First-principles data

We ran r²SCAN on a (110) film of Fe₄NiPt (roughly 8 angstroms thick, using the ordered phase's crystallographic axes) and found that its density of states within about 0.2 eV of the Fermi level is 0.775 states/eV per atom, its spin polarisation near the Fermi level is -62.17 % and its largest spin moment on one atom is 3.224 μB. We ran rev-vdW-DF2 on the (100) surface of BaPdGeSi2 (I4mm) (4.4 Å film) (remark: doubtful) and found that its density of states within about 0.2 eV of the Fermi level is 0.574 states/eV per atom. We ran HSEsol on the (110) facet of ordered Hf₀.₈Zr₀.₂C (I4/m) (10.3 Å thick film) and found that its density of states within about 0.2 eV of the Fermi level is 0.082 states/eV per atom. When the (110) facet of Ag₄Sc₅Zn (P4/mmm) (7.2 Å thick film) is calculated with HSE, the density of states within about 0.2 eV of the Fermi level is 0.760 states/eV per atom. We ran GGA-PBEsol on the (010) facet of CoGeZr₂ (P2₁/m) (11.2 Å thick film) and found that its density of states within about 0.2 eV of the Fermi level is 0.853 states/eV per atom. We ran r²SCAN+SOC on the (100) facet of BaCuSi (P4/nmm) (4.2 Å thick film) (remark: doubtful) and found that its density of states within about 0.2 eV of the Fermi level is 0.534 states/eV per atom. We ran r²SCAN+rVV10 on the (001) facet of FeSc₄Te (C2/c) (5.1 Å thick film) and found that its density of states within about 0.2 eV of the Fermi level is 1.065 states/eV per atom. We ran HSE on the (110) facet of AuNiSn₆ (C2/m) (9.9 Å thick film) and found that its density of states within about 0.2 eV of the Fermi level is 0.422 states/eV per atom. When the (101̄1) facet of Co₃Cu₂ (R3̄m) (6.4 Å thick film) is calculated with optB88-vdW, the density of states within about 0.2 eV of the Fermi level is 1.053 states/eV per atom, the spin polarisation near the Fermi level is -71.01 % and the largest spin moment on one atom is 1.822 μB. When a (110) film of YScAuAg (about 10 Å thick) is calculated with HSE, the density of states within about 0.2 eV of the Fermi level is 0.716 states/eV per atom. We ran r²SCAN on Pt₂Rh₇ (P3̄1m) and found that its density of states within about 0.2 eV of the Fermi level is 1.464 states/eV per atom. When the (112̄0) facet of PtSrZn (P6̄m2) (4.3 Å thick film) is calculated with HSE (remark: doubtful), the density of states within about 0.2 eV of the Fermi level is 0.326 states/eV per atom.